Computed values

formula	method	remark	result
reaction of PtF* with H* to form Pt* and HF* on Si-terminated PtSi(011) (cell with b < a < c)	harmonic transition-state theory on optB88-vdW//rev-vdW-DF2	the same calculation in rev-vdW-DF2 missed its lab check on barriers	log10 of the forward reaction rate per site in s⁻¹ at unit coverages and 200 °C -1.1; log10 of the forward reaction rate per site in s⁻¹ at unit coverages and 300 °C 1.2; log10 of the forward reaction rate per site in s⁻¹ at unit coverages and 400 °C 2.9; log10 k_b (s⁻¹ per site, unit coverages) at 300 °C 6.1
elementary step CNH* + * → CN* + H* on Ir(111)	harmonic transition-state theory on RPBE//rev-vdW-DF2	-	log10 of the forward rate constant in s⁻¹ at 200 °C -3.2; log10 of the forward rate constant in s⁻¹ at 300 °C -0.7; log10 of the forward rate constant in s⁻¹ at 400 °C 1.1; log10 k_b (s⁻¹ per site, unit coverages) at 300 °C 4.7